- gaseous IrMe(CO)2, name: dicarbonyl(methyl)iridium: binary-encounter-Bethe (BEB) theory on Hartree-Fock orbitals with an ωB97M-V threshold (remark: not checked against measurements; Hartree-Fock's electronic state may differ from DFT's) total electron-impact ionization cross section at 70 eV 13.9 Å², total electron-impact ionization cross section at 100 eV 13.8 Å², total electron-impact ionization cross section at 200 eV 11.4 Å², total electron-impact ionization cross section at 500 eV 6.96 Å², total electron-impact ionization cross section at 1000 eV 4.28 Å²
- solid Ga(CH6N2)(Me)3 (CH6N2 has SMILES CNN), molecular solid, P21/c, 4 f.u. per primitive cell: rev-vdW-DF2 density 1.346 g/cm³, lattice constant along the unique axis 7.080 Å, lowest optical phonon wavenumber at Γ 21 cm-1
- clean (111) facet of Cu, reaction Ru(EtCp)2 → Ru(EtCp)* + EtCp* (Ru(EtCp)2 = bis(ethylcyclopentadienyl)ruthenium) at a full inhibitor layer of pyridine (bound by pyridine → C5H4N* + ½ H2; 4.7 per nm²), 10 Pa gas pressure, 1.48 nm² cell: transition-state theory on r2SCAN+rVV10 (remark: not checked against measurements; a surface atom is drawn up, over an unknown barrier; from a constrained structure, not a true saddle; the final products' energy is unknown; with estimated vibrations) log10 of the net rate per site in s⁻¹, ignoring competing reactions (150 °C) -44.0, log10 of the net rate per site in s⁻¹, ignoring competing reactions (250 °C) -35.7, log10 of the net rate per site in s⁻¹, ignoring competing reactions (350 °C) -30.1
- Cu_W in WSi2(112) (tetragonal, Si-terminated, site depth 1.2 Å): rev-vdW-DF2 (remark: this method missed its lab check on pure metals) substitution energy (Cu taken from solid Cu, W returned to solid W) 1.85 eV, segregation energy (from the like site 5.1 Å deep, negative if this site is favored) -0.48 eV